Task: estimate the DFT (PBE) result for monoclinic hafnium boride HfB (No. 12).
Answer: bulk modulus 184 GPa

Task: estimate the DFT (r2SCAN) result for tetragonal niobium manganese cobalt germanide NbMn2Co4Ge (No. 123).
Answer: volume 12.4 Å³/atom

Q: What does DFT (PBE) give for tetragonal Rb-K-Au compound RbKAu2 (No. 141)?
A: The density is 5.06 g/cm³, the energy above competing phases is 34 meV/atom and the cohesive energy is 2.18 eV/atom.

Q: What does r²SCAN+rVV10 give for monoclinic Mn4Br5Cl5 (No. 8)?
A: The density is 3.79 g/cm³, the energy above competing phases is 19 meV/atom and the cohesive energy is 3.26 eV/atom.

Task: estimate the DD-r²SCANH with spin-orbit coupling result for rhombohedral TlIF6 (No. 166).
Answer: calculated band gap 5.77 eV

Task: estimate the r²SCAN+rVV10 result for rhombohedral Ba2AsF (No. 166).
Answer: formation energy -2.29 eV/atom

Q: What does r²SCAN+D4 give for triclinic SbP6Se3 (No. 1)?
A: The magnetic moment is 0.00 μB/atom.

Q: What does DFT (r2SCAN) give for monoclinic Pd3Br2Cl4 (No. 12)?
A: The magnetic moment is 0.00 μB/atom.

Task: estimate the r²SCAN+D4 result for tetragonal HgHI (No. 129).
Answer: formation energy -0.06 eV/atom

Task: estimate the r²SCAN+U result for Cu4Fe3O12 (Im-3).
Answer: density 5.39 g/cm³ and energy above competing phases 234 meV/atom

Q: What does DFT (r2SCAN) give for tetragonal sodium silver iridium oxide Na2Ag2IrO4 (No. 84)?
A: The density is 7.08 g/cm³, the energy above competing phases is 159 meV/atom and the cohesive energy is 3.78 eV/atom.

Task: estimate the DFT (r2SCAN) result for rhombohedral cadmium palladium fluoride CdPdF6 (No. 148).
Answer: calculated least direct gap 2.37 eV

Task: estimate the a learned potential, which relaxed it where DFT didn't result for Ag4V2O7 (R-3).
Answer: volume, as a learned potential alone relaxes it 19.47 Å³ per atom, formation energy, as a learned potential alone relaxes it -1.165 eV per atom and energy above rivals, as a learned potential alone relaxes it 207 meV per atom

Task: estimate the DFT (PBE) result for monoclinic manganese rhodium silicide Mn3RhSi (No. 4).
Answer: formation energy -0.27 eV/atom

Q: What does hybrid DFT (HSE06) give for CsCaAlF6 (F-43m)?
A: The magnetic moment is 0.00 μB/atom.

Q: What does DFT (r2SCAN) give for tetragonal Mg2SbN3 (No. 136)?
A: The formation energy is -0.49 eV/atom.